## Eu2Pd4PtAu (P4/mmm)
r2SCAN+U, with Eu²⁺ and U = 5 eV results
energy gap E_g including the 4f states at the r2SCAN+U level: 0.00 eV

## Mn2VSe3 (R3m)
r2SCANh results
electronic band gap (r2SCANh hybrid meta-GGA): 1.77 eV
E_g,dir − E_g (r2SCANh): 0.50 eV

## Na2GdCl5 (Pnma)
r2SCAN+rVV10 results
remark: the magnetic order is undecided
site magnetic moment (max.): 6.96 Bohr magnetons
magnetization: 0.44 T
lowest energy among non-FM spin configurations, referenced to FM: 0.0 meV per magnetic atom

## Eu4As2O (I4/mmm)
r2SCAN+rVV10 results
compression modulus: 59 GPa

## KNiSnO4 (P2/c)
r²SCAN results
ρ_calc: 4.60 g cm⁻³
crystal binding energy relative to isolated atoms: 4.46 eV per atom

## Nb2S5 (P2_1/m)
r²SCAN results
magnetization M: 0.00 μ_B/atom

## Na2TcF6 (P42/mnm)
r²SCAN results
compression modulus: 41 GPa

## Y(IO3)2Cl (P-6m2)
r2SCANh results
formation energy per atom: -1.08 eV per atom

## Mg(ClO4)2·4H2O (C2/m)
DD-r2SCANH results
energy by which the lowest direct gap exceeds the band gap with the DD-r2SCANH functional: 0.11 eV

## RbSc(CO3)2 (R-3m)
r2SCAN+rVV10 results
G: 31 GPa
modulus of elasticity in tension: 78 GPa

## ScSbTe (P4/nmm)
r2SCAN+rVV10 results
ρ_calc: 6.45 g cm⁻³
formation energy with respect to competing phases: 53 meV atom⁻¹
crystal binding energy relative to isolated atoms: 4.17 eV per atom
N(E_F): 0.17 per eV per atom

## SrOs2As2 (I4/mmm), spin-unpolarized
r²SCAN results
ρ_calc: 10.15 g cm⁻³
crystal binding energy relative to isolated atoms: 5.17 eV per atom
N(E_F): 0.45 per eV per atom

## lanthanum orthotantalate (LaTaO4) (C2/c)
HSE06 results
calculated E_g^dir: 5.89 eV
ρ_calc: 7.72 g cm⁻³
formation energy with respect to competing phases: -49 meV atom⁻¹

## KCrCl2 (C2/m)
r2SCAN+rVV10 results
calculated bandgap: 2.33 eV

## Pb2OsBr6 (Fm-3m)
HSE06 results
calculated E_g^dir: 0.24 eV

## RbCd2Zn2Sb3 (P6_3/mmc)
a fit to the RPA's screening (on r2SCAN's bands) results
range-separation parameter of the model dielectric function: 1.13 Å⁻¹

## yttrium oxide chloride (YOCl) (R-3m)
an optimally tuned hybrid (PBE-based) results
tuned short-range Fock exchange fraction α: 46.5 %
spread of the WF selected for tuning: 1.46 Å²

## HfW2C3 (P-3m1)
r²SCAN results
volume per atom: 11.0 A^3/atom

## Ra2MgPoO6 (Fm-3m)
HSE06 results
calculated bandgap: 1.79 eV

## ScZr2Br2Cl5 (C2)
HSE06 results
calculated E_g^dir: 0.44 eV

## Ba3MnO5 (I4/mcm)
PBE results
formation energy per atom: -2.40 eV per atom

## Mn2OCl2 (Fdd2)
r2SCAN+U results
volume per atom: 19.2 A^3/atom

## Li6Ni5Al8O20 (Cm)
r2SCAN+U results
site magnetic moment (max.): 1.63 Bohr magnetons
magnetization: 0.00 T
lowest energy among non-FM spin configurations, referenced to FM: -142 meV per magnetic atom

## Cs2CoMnF6 (I4/mmm), transition: Curie
r2SCAN+rVV10 fit to orders, mean field results
Curie temperature T_C in the mean-field approximation (energy-mapping method): 231 K

## Ac3SnS3 (C2)
r2SCAN+rVV10 results
ρ_calc: 7.40 g cm⁻³
formation energy with respect to competing phases: 33 meV atom⁻¹
crystal binding energy relative to isolated atoms: 5.50 eV per atom

## Ca2Zr5O12 (P1)
PBE results
calculated E_g^dir: 4.11 eV

## Ta2WB2 (P4/mbm)
r²SCAN results
formation energy per atom: -0.73 eV per atom

## SnF4 (Ccce)
r2SCAN+rVV10 results
magnetization M: 0.00 μ_B/atom

## chalcopyrite zinc tin diarsenide (I-42d)
PBE results
magnetization M: 0.00 μ_B/atom

## LaPtAl2Ge (I4mm)
PBE results
formation energy per atom: -0.96 eV per atom

## MnRuVO6 (P312)
r2SCAN+U results
magnetization M: 0.22 μ_B/atom

## lanthanum(III) iodide (LaI3) (P6_3/m)
r²SCAN results
formation energy per atom: -1.76 eV per atom
expt.: LaI3 (Cmcm): formation enthalpy = -668.9 kJ/mol (298 K)